{"formula": "TiO2 in the rutile structure", "case": "(110) film strained 25% of the way to the lattice of RuO2, space group Cmmm, the ideal rutile cell's axes a ≤ b, single domain at 0 K and fixed strain", "xc": "r2SCAN+rVV10 with PBEsol's Born charges and ε∞", "remark": "this method missed its lab check; functionals disagree on whether it's polar; its symmetry isn't settled; undoped rutile TiO2 comes out much too soft", "mean static permittivity": 640, "static permittivity normal to the film": 442, "static permittivity along a": 370, "static permittivity along b": 370, "static permittivity along c": 1190}
{"formula": "polar orthorhombic (space group No. 29) ZrO2 co-substituted with Al (6.25% of cation sites) and Gd (6.25% of cation sites) plus compensating O-site vacancies (3.12% of O sites)", "case": "no applied stress, one SQS realization with cell contents Zr28Al2Gd2O62", "xc": "HSE", "remark": "a more distorted form of the stress-free polar phase is lower", "mean static permittivity (at fixed strain)": 25.9, "static permittivity along the long axis a (at fixed strain)": 19.9, "static permittivity along b (at fixed strain)": 28.0, "static permittivity along the polar axis c (at fixed strain)": 29.8}
{"formula": "rutile TiO2 codoped with 1 Ga_Ti and 1 Ta_Ti per 16 f.u.", "case": "lowest arrangement found, stress-free, space group Fmmm, the ideal rutile cell's axes a ≤ b, single domain at 0 K and fixed strain", "xc": "r2SCAN+rVV10 with PBEsol's Born charges and ε∞", "remark": "this method missed its lab check; functionals disagree over twofold along one direction; undoped rutile TiO2 comes out much too soft", "mean static permittivity": 299, "static permittivity along a": 292, "static permittivity along b": 292, "static permittivity along c": 314}
{"formula": "strontium-doped HfO2, monoclinic P21/c polymorph, 3.12% cation-site substitution, 1.56% of O sites vacant as compensation", "case": "coherent with the (111) plane of the polar phase at +1% biaxial strain, in its own most stable orientation, one SQS supercell (Hf31SrO63)", "xc": "r2SCAN+rVV10", "remark": "not checked against measurements", "mean static permittivity (at fixed strain)": 18.5, "static permittivity normal to the film (at fixed strain, with its long axis at about 55° to the film's normal, its twofold axis at about 55° to the film's normal and the normal within its obtuse angle)": 20.2, "mean optical permittivity": 4.69, "lowest principal static permittivity (at fixed strain)": 16.1, "middle principal static permittivity (at fixed strain)": 18.9, "highest principal static permittivity (at fixed strain)": 20.4}
{"formula": "8-formula-unit anatase TiO2 supercell with 1 Sn substituted for Ti", "case": "(001) film at +2% biaxial strain, space group P2, the ideal anatase cell's axes a ≤ b, single domain at 0 K and fixed strain", "xc": "r2SCAN+rVV10 with PBEsol's Born charges and ε∞", "remark": "this method missed its lab check; functionals disagree on whether it's polar", "mean static permittivity": 85.8, "static permittivity normal to the film": 26.5, "static permittivity along a": 116, "static permittivity along b": 116, "static permittivity along c": 26.5}
{"formula": "barium-doped Hf0.25Zr0.75O2, monoclinic P21/c polymorph, 6.25% cation-site substitution, 3.12% of O sites vacant as compensation", "case": "no applied stress, one SQS realization with cell contents Zr23Hf7Ba2O62", "xc": "r²SCAN", "mean static permittivity (at fixed strain)": 20.2, "lowest principal static permittivity (at fixed strain)": 16.8, "middle principal static permittivity (at fixed strain)": 21.9, "highest principal static permittivity (at fixed strain)": 22.0}
{"formula": "perovskite SrTiO3 supercell of 4 formula units with 2 Ti replaced by Al and 1 O removed", "case": "lowest arrangement found, stress-free, space group P4/mmm, pseudocubic axes a ≤ b ≤ c, single domain at 0 K and fixed strain", "xc": "DFT-LDA", "remark": "the same calculation in r2SCAN+rVV10 missed its lab check; omits the quantum motion that keeps real SrTiO3 non-polar", "mean static permittivity": 42.8, "static permittivity along a": 33.3, "static permittivity along b": 33.3, "static permittivity along c": 61.7}
{"formula": "polar orthorhombic (Pca21) ZrO2 with Ce on 6.25% of the cation sites", "case": "(001)-oriented film at +2% biaxial strain, single Zr30Ce2O64 special quasirandom structure", "xc": "GGA-PBEsol", "remark": "not checked against measurements", "mean static permittivity (at fixed strain)": 30.5, "static permittivity normal to the film (at fixed strain)": 31.6, "mean optical permittivity": 5.68, "static permittivity along the long axis a (at fixed strain)": 25.0, "static permittivity along b (at fixed strain)": 34.9, "static permittivity along the polar axis c (at fixed strain)": 31.6}